Simulation summary

Crystal; System; Method; Remark; Ga 2p3/2 BE (vs. E_vac of the adsorbate-free surface, one-point calibration to experiment) [eV]
hydroxyl-terminated beta-Ga2O3 (010) surface carrying 5.8 OH/nm² at terminal sites and 5.8 OH/nm² at bridging sites; "surface Ga atom (bonded to 3 O, and to 2 F of the adsorbate; 1.5 Å below the adsorbate-free surface's top heavy atom) beside reacted MoF6 (split into F5MoO (with O from the slab, on Ga) and F (on Ga)), coverage = 0.73/nm2"; PBEsol ΔSCF on r²SCAN+rVV10 geometries; "its lab check passed, but had no case like this; its calibration, in a metal, may not carry over; other products may be lower"; 1122.62
bare, unpassivated (10-10) GaN; "surface Ga atom (bonded to 3 N, and to Cl of the adsorbate; level with the adsorbate-free surface's top heavy atom) beside intact adsorbed AlMe2Cl, coverage = 1.01/nm2"; HSE06 ΔSCF on r²SCAN+rVV10 geometries; "its lab check passed, but had no case like this; its calibration, in a metal, may not carry over; at best metastable, as a reacted form is lower"; 1122.41